Computed values

Q: What does r²SCAN give for a Si dangling bond (backed by three C) with added Br near the interface of nitrided SiO2 on the polar faces of 4H-SiC (0.7 Å into the 4H-SiC from interface 1, the Si face, (0001), of 4H-SiC against nitrided SiO2) (remark: one site in one model; shallow levels aren't counted; a lower structure may be missing; its depth differs with its charge)?
A: The thermodynamically stable charge state over the entire 4H-SiC band gap is 0.00 e.